| Compound | Symmetry | Case | Method | Remark | Result | experiment |
|---|---|---|---|---|---|---|
| CoAuAl3 | P3m1 | (11-20) surface, 4.1 Å film | DFT (LDA) | - | surface energy γ 1.68 J/m2 | - |
| 4H-silicon carbide(10-10) | - | 10.7 Å film, hydrogen-capped | DFT-PBEsol | - | computed bandgap energy 2.45 eV | bulk SiC (4H, P63mc): band gap 3.23 eV (300 K) |
| α-GeTe | R3m | (11-20) surface, 6.3 Å film | DFT (LDA) | - | computed bandgap energy 0.65 eV | bulk GeTe (R3m): optical gap 0.5 eV |
| orthorhombic W2MoSi6 | Fmmm | - | MACE-MPA-0 (machine-learned potential) | - | volume per atom 13.5 Å³ per atom | - |
| orthorhombic Li2Ga2TeSe3 | Fmm2 | - | r²SCAN+rVV10 | doubtful: it includes the strain energy of another functional's geometry | enthalpy of mixing ΔH_mix from the P-4m2 end members LiGaSe2 and LiGaTe2 9.882 meV atom⁻¹ | - |
| wurtzite aluminum phosphide | - | neutral O_i, 48-atom cell, P-rich | SevenNet-l3i5 (machine-learned potential) | - | ΔEf -1.79 eV | - |
| Rh | Fm-3m | (111) surface, 10.9 Å film | DFT-PBE | - | D(EF) 1.692 states/eV per atom | - |
| rhombohedral PdNi(10-10) | R-3m | 6.1 Å film | PW91 | - | net spin moment 0.54 μB per atom | - |
| trigonal B6N3As2P | P31m | - | MACE-MPA-0 (machine-learned potential) | - | E_form -0.02 eV/atom | - |
| cubic ordered Sn0.75Si0.25C | P-43m | - | DFT-PBEsol | - | reciprocal of the direction-averaged inverse hole effective mass 0.502 m_0 | - |
| B2NAs | C2/m | (010) surface, 6.6 Å film | DFT-PBEsol | - | CBM depth below vacuum 4.72 eV | - |
| monoclinic HfTiGe2Te8 | Cm | neutral v_Ge (next to 3 Te and 1 Ti), 36-atom cell, from the pure elements | vdW-DF-C09 | doubtful: it includes the strain energy of another functional's geometry | ΔEf 1.58 eV | - |
| hexagonal ordered FeSe0.5Te0.5(11-20) | P-6m2 | 4.0 Å film | DFT-PBE | - | average DOS within approximately ±0.2 eV of the Fermi level 1.447 states/eV per atom; degree of spin polarisation around EF -26.76 %; largest local magnetic moment (spin contribution) 3.050 μ_B | - |
| GaAl2As3 | I-4m2 | S substituting for As (next to 2 Al and 2 Ga), 6.67% S | DFT-r2SCAN | - | computed largest energy gap near the Fermi level 1.524 eV; computed energy gap between occupied and unoccupied states 0.000 eV | - |
| zincblende cadmium sulfide(110) | - | 16.8 Å film | HSE06@PBE | - | CBM depth below vacuum 4.43 eV | CdS (P63mc): electron affinity 4.5 eV (n-type) |
| monoclinic ordered NiGe0.625Si0.375 | Pm | - | DFT-r2SCAN | - | average DOS within approximately ±0.4 eV of the Fermi level 0.292 states/eV per atom | - |
| orthorhombic ScTaN2O | Cmmm | - | MACE-MPA-0+D3(BJ) (machine-learned potential) | - | volume per atom 16.1 Å³ per atom | - |
| CuAgBr2 | P-4m2 | - | AM05 | - | polycrystalline shear modulus in the Voigt-Reuss-Hill approximation 4.68 GPa; aggregate Young's modulus Y (VRH) 13.48 GPa; ν_VRH 0.440; polycrystalline P-wave velocity 2.888 km/s; transverse wave speed cT in a polycrystalline solid 0.943 km/s; Debye temperature ΘD from the average sound velocity 107.7 K | - |
| trigonal HfSTe | P3m1 | sheet, 4 layers | PBE+D3(BJ) | doubtful | vacuum work function 4.83 eV | - |
| B2 CoFe | Pm-3m | (110) surface, 8.0 Å film | MACE-MPA-0 (machine-learned potential) | - | surface energy γ 2.43 J/m2 | - |
| trigonal B3N2P(11-20) | P3m1 | 5.5 Å film | DFT-r2SCAN | - | computed direct gap Eg,dir 1.352 eV | - |
| orthorhombic TiB (titanium monoboride) | Pnma | - | DFT-PBE | - | average DOS within approximately ±0.2 eV of the Fermi level 0.499 states/eV per atom | - |
| monoclinic In2Al2S5O(100) | C2 | 13.6 Å film | DFT-PBE | doubtful: it includes the strain energy of another functional's geometry | surface energy γ 0.44 J/m2 | - |
| InGaN2 | - | (11-20) film, about 8 Å thick (on the ordered crystal's own axes), with Sb for the outermost In | DFT-PBEsol | - | ionization potential 5.03 eV | - |